Calculated properties

first intermediate in the aqueous oxidation of the Si-P bond of Si(OH)3-PH2 (a cluster model of phosphorus-doped silicon) by HO2⁻, 3 further explicit waters, etchant at 1 mol/L, multistep oxidation; at this point: adduct by ωB97M-V/SMD//B3LYP-D4 -> Wiberg bond index (WBI) for the Si-P bond to the departing group 0.81, IAO net charge q(Si) of the central atom 1.61 e, leaving P atom charge (IAO) -0.25 e